At the a search for surface states (r²SCAN) level, AlGeTe3 [#148] shows a calculated part of the gap that surface states fill of 0.00 eV, a calculated reach of filled surface states into the gap of 0.00 eV and a calculated reach of empty surface states into the gap of 0.00 eV. According to RPBE, RuSc2Zn3 [#166] has an adsorption energy of N by RPBE of -1.49 eV. At the PBEsol against the same structure relaxed again level, O9Sr4Ta2 [#165] (compare: structure) shows an energy in PBEsol above the lower structure in its try's report of 37 meV per atom. At the r2SCAN level, Ti4GeSi7 [I212121] shows a magnetic moment of 0.00 μB per atom. According to r2SCAN, B3V [#12] has an elongation of the equilibrium shape of 1.21, a flatness of the equilibrium shape of 1.07, a share of the equilibrium shape on its main form of face of 39 %, a mean surface energy of the equilibrium shape of 2.91 J/m², a formation energy of a 5 nm particle of -0.362 eV per atom and a sphericity of the equilibrium shape of 0.92. At the r²SCAN+rVV10 level, barium polonide (BaPo) [#225] shows a volume of 45.6 Å³ per atom. At the r²SCAN+rVV10 level, Cd2Cs2STe2 [#12] shows a shear modulus of 11 GPa and a Young's modulus of 27 GPa. According to r2SCAN, AgMg2Sc [#225] has a formation energy of -0.07 eV per atom. According to r²SCAN+rVV10, Nb2NiSe4 [#164] has a volume of 19.0 Å³ per atom. According to r2SCAN, Hf2Li4O12Si3 [#167] has a formation energy of -3.00 eV per atom. According to r2SCAN, a GePdTi(111) slab [#62] has a work function of 4.25 eV. According to the study of doping limits (r²SCAN, against HSE06's band edges), lutetium molybdate (Lu2Mo3O12) [#15] has a p-type doping limit above the valence-band top of 2.45 eV and a n-type doping limit below the conduction-band bottom of 0.078 eV.